First-principles data

freestanding HfO2 membrane with (-101) faces and 8 cation layers, derived from the monoclinic P21/c polymorph, 3 O removed per 35 Å² of each surface, with 2 F added in place of each by r²SCAN+rVV10 (remark: not checked against measurements) -> layer-averaged cation Bader charge (cation layer 1 from the surface, mean of top and bottom) 2.73 e, layer-averaged cation Bader charge (cation layer 2 from the surface, mean of top and bottom) 2.69 e, layer-averaged cation Bader charge (cation layer 3 from the surface, mean of top and bottom) 2.66 e, layer-averaged cation Bader charge (cation layer 4 from the surface, mean of top and bottom) 2.65 e
anatase TiO2 co-doped with 2 Sc and 1 Mo on Ti sites per 16 formula units, lowest-energy arrangement identified, zero stress, space group P-4m2, ideal anatase setting with a ≤ b, monodomain, clamped (constant-strain) response at 0 K by r²SCAN+rVV10 with PBEsol's Born charges and ε∞ (remark: this method missed its lab check; functionals disagree over twofold along one direction; the soft mode is very sensitive to the pseudopotentials) -> average total (electronic + ionic) dielectric constant 76.8, static relative permittivity along the a axis 103, zero-frequency dielectric constant for E ∥ b 103, c-axis static dielectric constant 24.3
gas-phase dissociative electron attachment e⁻ + ZnMe(SiH3) → Zn(SiH3)⁻ + CH3 by CCSD(T)//ωB97X-D3(BJ) (remark: not checked against measurements) -> 0 K thermochemical limit for the reaction 1.79 eV
clean Mo(110) surface, reaction C4H10O3P* → C4H9* + HO3P* at a full inhibitor layer of butylphosphonic acid (bound by BuPO3H2 → PC4H10O3* + ½ H2; 5.9 per nm²), 1.54 nm² supercell by optB88-vdW//r²SCAN+rVV10 (remark: r2SCAN+rVV10 missed its lab check on layers' densities and losses; a lower path may exist; a structure isn't fully relaxed; other bonds change too) -> activation energy 5.11 eV
C54 TiSi2 [Fddd], Al migration by the vacancy mechanism, path: the lowest for long-range travel within one plane, on Ti's site, paired with a vacancy of Ti by RPBE (remark: a rival form or path lies close; not checked against measurements) -> pressure derivative of the migration barrier, dE_m/dP 10.3 Å^3, strain derivative of the migration barrier for biaxial strain in the (001) plane (tensile positive) -156 meV/%, strain coefficient of the migration energy under uniaxial tension along [100] -33 meV/%
zinc blende Al0.75Sc0.25N co-doped with 2.08% Zn and 2.08% Si on the cation sites, 0 GPa, Al34Sc12SiZnN48 quasirandom supercell, single configuration by DFT-PBEsol (remark: not checked against measurements) -> relative energy with respect to the wurtzite phase 91.2 meV per formula unit
gaseous AlHF⁻, singlet, anion of: fluorohydridoaluminium by ωB97X-D3(BJ) -> Al partial atomic charge (Hirshfeld) -0.29 e, H partial atomic charge (Hirshfeld) -0.29 e, F partial atomic charge (Hirshfeld) -0.41 e
NiSi2 [Fm-3m], free-standing 1.05 nm diameter [100] nanowire, 36 atoms per repeat, as Ni12Si24, 300 K, current along the wire by RPBE on rescaled r²SCAN geometries (remark: not checked against measurements) -> ballistic conductance 5.20 G₀, Sharvin conductance per unit cross section GSh/A 0.448 ×10¹⁵ S/m², ballistic G/A as a fraction of the bulk value 0.788, electrical conductivity normalized to the bulk value for the same constant relaxation time 0.492
α-cristobalite SiO2(101) at a coverage of 4.9 Cl/nm², recoil ejection of Cl from the surface, 1.63 nm² slab at 0 K, outermost Cl with 1 bond to substrate Si, launched at 5.918 eV along the outward normal, single run by r²SCAN molecular dynamics -> max. Cl restoring force 3.45 eV/Å, vertical rise Δz of Cl at maximum force 0.61 Å, θ_exit (from the surface normal, as the Cl comes clear) 31 degrees, kinetic energy of Cl parallel to the surface at the moment of escape 0.10 eV, E_kin of the slab at the instant the ejected Cl clears the surface 0.46 eV, Δr_max of the slab atoms as the ejected Cl comes clear 0.30 Å
NH2NH* → NH2* + NH* on Rh(211) by r²SCAN+rVV10//rev-vdW-DF2 (remark: the same calculation in rev-vdW-DF2 missed its lab check; the slab's lower magnetic state isn't used) -> barrier height from the adsorbed reactant to the transition state 0.72 eV
amorphous indium gallium zinc oxide with an atomic ratio of In:Ga:Zn = 3:1:1, In atom (neighbours O at 2.14, 2.16, 2.18 and 2.22 Å; nearest metal Zn at 2.96 Å; 2.17 Å from the defect) at an O vacancy (charge +1; the missing O was bonded to 4 In; nearest metals In at 2.1 Å, In at 2.2 Å, In at 2.5 Å, In at 2.6 Å and In at 3.6 Å) by DFT-r2SCAN (remark: not checked against measurements; a learned potential made the glass; the structure isn't a minimum in HSE06; this method's Ga and In couplings were 30 to 70% too small in two measured radicals; the isotropic part lacks core polarization; this form is never the stable one in HSE06) -> isotropic ¹¹⁵In HFCC 1501 MHz, ¹¹⁵In hyperfine coupling tensor principal component (smallest in magnitude) 1455 MHz, ¹¹⁵In HFCC (intermediate-magnitude principal component) 1458 MHz, ¹¹⁵In HFCC (largest-magnitude principal component) 1589 MHz
substitutional Ru on the Ni site in amorphous Ni50Zr50, unweighted average over sites by DFT-r2SCAN (remark: a learned potential made the glass) -> atoms-in-molecules (AIM) charge on Ru -1.95 e, VB(Ru) 23.6 Å^3, magnetic moment per Ru atom 0.0 μ_B, first-neighbour distance of the Ru atom 2.57 Å
am-InGaZnO4, H atom (neighbours Ga at 1.55 Å (which has 3 O); nearest O at 2.58 and 2.61 Å) at an O vacancy holding one H (charge -1; as H on metal; the missing O was bonded to 1 In, 1 Ga and 2 Zn; nearest metals Ga at 2.0 Å, In at 2.1 Å, Zn at 2.3 Å, Zn at 2.4 Å and In at 3.6 Å) by HSE06 on r²SCAN geometries (remark: such values missed their lab check, which had only other elements; a learned potential made the glass; it may ionize in a larger cell; metals trap two of the electrons, and in HSE06 such forms are almost never as stable as charge +1) -> ²H C_Q 0.076 MHz, quadrupolar asymmetry 0.14
dissociation of CrOF into CrO and F in the gas phase by CCSD(T)//ωB97X-D3(BJ) (remark: not checked against measurements; some of this molecule's thresholds have a large triples correction) -> bond dissociation energy D_0 5.83 eV
clean Si(001)-(2×1) terraces separated by rebonded SB steps, reaction SiHCl3(g) → SiCl3* + H* (dissociative adsorption) at the two atoms of the upper terrace's last dimer (bare Si and bare Si), 4.73 nm² surface cell by r²SCAN+rVV10 (remark: the steps were kept buckled, though a level form with spins is lower in some methods) -> ZPE(TS) − ZPE(adsorbed state) -0.03 eV, ΔE_ZPE of the TS with respect to the separated reactants -0.02 eV, ΔZPE_ads before reaction 0.01 eV, zero-point correction to ΔE_rxn, from the separated reactants to the product 0.02 eV
hydroxylated w-ZnO(0001) with a bridging OH density of 5.6 nm⁻², band of the Mo-O stretch of O bonded to Mo (one mode per cell) at the reacting site after the step O-H* + MoO2Cl2 → O-MoO2Cl* + HCl, cell area 1.1 nm² by r²SCAN+rVV10 (remark: not checked against measurements; the slab has an unscreened polarization field; the product may have lower forms) -> IR intensity per cell from the dynamic dipole normal to the surface 120 km/mol
amorphous indium gallium zinc oxide with an atomic ratio of In:Ga:Zn = 1:3:2, O atom (bonded to 1 In and 2 Ga at 1.85 to 2.28 Å), quenched, defect-free, sample ID 4 by DFT-r2SCAN (remark: such values missed their lab check; a learned potential made the glass) -> ¹⁷O quadrupolar coupling constant C_Q 5.14 MHz, quadrupolar asymmetry 0.51
gaseous SiH3(NsBu2), name: (di-sec-butylamino)silane (DSBAS) by ωB97X-D3(BJ) -> zero point energy (ZPE) 7.611 eV
amorphous indium gallium zinc oxide with an atomic ratio of In:Ga:Zn = 2:1:2, O atom (neighbours Ga at 1.78 Å (which has 4 O), Ga at 1.91 Å (5 O), In at 2.15 Å (6 O)), defect-free, melt-quenched sample 4, broadened by 1 eV, energy scale aligned to the experimental peak of ZnO by r²SCAN with half a core hole (remark: not checked against measurements; a learned potential made the glass) -> O K-edge absorption intensity at the top of peak 1 of 3 (as a cross section) 0.97 Mb, O K-edge absorption cross section at the 2nd of 3 peaks 1.03 Mb, peak absorption cross section σ_peak at the oxygen K edge (3rd peak out of 3) 0.96 Mb
an extra Zn atom in silicon-rich hydrogenated amorphous silicon nitride (SiN:H) with 13% H, charge +2, Fermi level at mid-gap, mean over cells' lowest sites by r²SCAN+rVV10 on r²SCAN geometries (remark: not checked against measurements; the glass is a bond-switching model; the glass settled further in some cells) -> E_sol (ref. bulk Zn) 2.66 eV, formation energy with μ_Zn set to the energy of an isolated Zn atom 0.98 eV
the gas-phase reaction Ta(NMe2)3 → Ta(NMe2)2 + NMe2 by a collision-limit estimate on r²SCAN-D4//PBE0-D3(BJ) (remark: not checked against measurements) -> log10 of the upper limit to the high-pressure-limit rate constant (s⁻¹) at 200 °C -17.9, log10 of the upper limit to the high-pressure-limit rate constant (s⁻¹) at 300 °C -11.4, log10 of the upper limit to the high-pressure-limit rate constant (s⁻¹) at 400 °C -6.8
m-ZrO2, potassium substituting for zirconium (K_{Zr}) by r²SCAN with HSE06 band edges -> lowest stable defect charge state -3 e
5-layer stack of WS2 in AbA BcB CbC BcB AbA stacking, stacking written from the bottom layer up, anion sites capitalized by HSE06 on r²SCAN+rVV10 geometries (remark: not checked against measurements) -> difference in mean electrostatic potential at the atomic sites (layer 2 minus layer 1, counted from the bottom) -42.1 mV, difference in mean electrostatic potential at the atomic sites (layer 3 minus layer 2, counted from the bottom) -0.4 mV, difference in mean electrostatic potential at the atomic sites (layer 4 minus layer 3, counted from the bottom) 0.4 mV, difference in mean electrostatic potential at the atomic sites (layer 5 minus layer 4, counted from the bottom) 42.2 mV
gas-phase dissociation GeMe3(OSiMe3) → GeMe3 + OSiMe3 by ωB97M-V//ωB97X-D3(BJ) (remark: not checked against measurements) -> bond dissociation energy D_0 4.78 eV